Calculated properties

PBEsol run on N3 Sc2 Y1 (I4/mmm), +1.6% equibiaxial strain in (001) finished: energy relative to the unstrained cell = 7.701 meV/atom, mean in-plane stress, positive in tension = 6.192 GPa